formula; symmetry; case; functional; remark; result
zinc blende Ge0.5Si0.5; -; aluminum replacing silicon (Al_Si), in the growth regime where the defect forms most readily; r2SCAN with HSE06 band edges; -; formation energy with Fermi level in mid gap 0.19 eV
trigonal Li3HoSb2; P-3m1; holmium monovacancy (V_Ho); hybrid DFT (HSE06); "further charges may be stable; 4f levels left out"; "transition level above valence band (0/-1) 0.00 eV; transition level below conduction band (0/-1) 0.14 eV; transition level above valence band (-1/-2) 0.02 eV; transition level below conduction band (-1/-2) 0.12 eV; transition level above valence band (-2/-3) 0.04 eV; transition level below conduction band (-2/-3) 0.09 eV"
scheelite-type HfSiO4; I41/a; (101) surface, ending in HfO over O; DFT (r2SCAN); -; "outer atoms move out from slab middle (O) 0.26 Å; outer atoms move out from slab middle (Hf) -0.29 Å"
2H-WSe2; P63/mmc; Nb on W's site next to O on Se's site; DFT (r2SCAN); -; binding energy (positive if they attract) (Nb_W(-1) + O_Se(0) → Nb_W–O_Se(-1)) 0.19 eV
AgCuZnSnSe4; I-4; Ag vacancy; hybrid DFT (HSE06); -; "transition level above valence band (0/-1) 0.03 eV; transition level below conduction band (0/-1) 0.76 eV"
monoclinic SnNb2O6; C2/c; (110) surface plane, O-terminated, with Sn, half a layer of O, Nb, 2 O and O beneath, from the bulk band edges; hybrid DFT (HSE06); -; electron affinity 3.5 eV
rhombohedral InSiTe; R-3m; iodine replacing tellurium (I_Te); DD-RSH-CAM; -; "transition level above valence band (+1/0) 0.90 eV; transition level below conduction band (+1/0) 0.02 eV"
Ag3InAl2Se6; I-4; (103) surface, ending in 3 Ag over 2 Se, from the bulk band edges; hybrid DFT (HSE06); -; ionization energy 6.1 eV
tetragonal Ag2CuPSe4; I-4; (110) surface plane, Se-terminated, with AgP beneath, from the bulk band edges; hybrid DFT (HSE06); -; ionization energy 6.1 eV
CdS; R3m; (01-12) surface, ending in half a plane of Cd over S and, on the other side, ending in half a plane of Cd over S and S; r2SCAN+rVV10; -; "mean surface energy 0.75 J/m²; filled surface states above valence top 1.04 eV; mean tensile surface stress averaged over directions 0.0 N/m"
tetragonal SrCuTeF; P4/nmm; tellurium monovacancy (V_Te); hybrid DFT (HSE06); further charges may be stable; "transition level above valence band (+2/0) 0.40 eV; transition level below conduction band (+2/0) 2.14 eV; transition level above valence band (0/-1) 1.86 eV; transition level below conduction band (0/-1) 0.68 eV; transition level above valence band (-1/-2) 2.05 eV; transition level below conduction band (-1/-2) 0.50 eV"
monoclinic Cu2CdGeSeS3; Cm; (010) surface plane, terminated by half a layer of CuS, with CuS beneath; DFT (r2SCAN); -; work function 5.6 eV
PaOI2; R3m; -; hybrid DFT (HSE06); -; calculated layer band gap 1.39 eV
monoclinic Ba5SnTe6; C2/m; tellurium self-interstitial (Te_i); r2SCAN+rVV10 with HSE06 band edges; further charges may be stable; "unpaired electrons (charge +4) 0.00; unpaired electrons (charge +2) 0.00; unpaired electrons (charge +1) 1; unpaired electrons (charge 0) 0.00; unpaired electrons (charge -2) 0.00"
tetragonal AgCuAl2Te4; I-4; tellurium self-interstitial (Te_i); hybrid DFT (HSE06); -; "transition level above valence band (+1/0) 0.13 eV; transition level below conduction band (+1/0) 1.99 eV; transition level above valence band (0/-2) 1.95 eV; transition level below conduction band (0/-2) 0.17 eV"
monoclinic HfO2; P21/c; Ca on Hf's site next to W on Hf's site; hybrid DFT (HSE06); "the host may rearrange around Ca_Hf–W_Hf(+2); the host may rearrange around Ca_Hf(0)"; binding energy (positive if they attract) (Ca_Hf(0) + W_Hf(+2) → Ca_Hf–W_Hf(+2)) 0.27 eV
triclinic NiV2O6; -; (11-1) surface plane, terminated by 3 O, with Ni beneath; r2SCAN+U; -; calculated gap at face 1.98 eV
monoclinic MnTaO4; P2/c; (011) surface plane, O-terminated, with Mn beneath, from the bulk band edges; r2SCAN+U; -; electron affinity 5.1 eV
huntite (CaMg3(CO3)4); -; lithium replacing magnesium (Li_Mg); r2SCAN with HSE06 band edges; -; "transition level above valence band (0/-1) 2.01 eV; transition level below conduction band (0/-1) 5.03 eV"
Zr6InSn; P-6m2; (10-11) surface, ending in 2 Zr over 2 Zr and ZrIn; DFT (r2SCAN); -; work function 3.5 eV
alpha-LaB3O6; -; oxygen self-interstitial (O_i); DD-RSH-CAM; further charges may be stable; "transition level above valence band (0/-2) 3.73 eV; transition level below conduction band (0/-2) 5.91 eV"
VPS4; C2/m; (001) surface, ending in 2 S over S; r2SCAN+rVV10; -; calculated gap at face 0.59 eV
trigonal YAl2Si2; P-3m1; (10-10) surface plane, terminated by half a layer of Y, with AlSi beneath; DFT (r2SCAN); -; tensile surface stress averaged over directions 0.9 N/m
monoclinic EuCu2Sn2; C2/m; (100) surface plane, terminated by half a layer of Eu, with Sn beneath; DFT (r2SCAN); -; moment within spheres of topmost atoms (Eu) 6.86 μB